crystal & space group & method & remark & result \\
\hline
Ag4 F7 Sc1 & No. 12 & DFT (r2SCAN) & has imaginary modes & most imaginary phonon frequency -32 1/cm; phonon cutoff frequency 597 1/cm; frequency of the uppermost LO branch as q → 0 580 1/cm \\
Ca1 P1 & No. 189 & HSE06+SOC & - & intrinsic σ/τ along the a axis at 600 K 0.00021 ×10¹⁸ per Ω m s; intrinsic σ/τ along the a axis at 900 K 0.011 ×10¹⁸ per Ω m s; intrinsic electrical conductivity in the c direction divided by the relaxation time at 600 K 0.0011 ×10¹⁸ per Ω m s; intrinsic electrical conductivity in the c direction divided by the relaxation time at 900 K 0.050 ×10¹⁸ per Ω m s \\
rhombohedral La2NiMnO6 & R-3 & r2SCAN+U & - & one-dimensional rms displacement of La atoms at 298 K 0.072 Å; one-dimensional rms displacement of Ni atoms at 298 K 0.060 Å; one-dimensional rms displacement of Mn atoms at 298 K 0.054 Å; one-dimensional rms displacement of O atoms at 298 K 0.090 Å \\
Ge3 Pt1 Sr1 & No. 107 & DFT (r2SCAN) & - & ħω_ph at 50% of cumulative ρ(77 K) 12 meV \\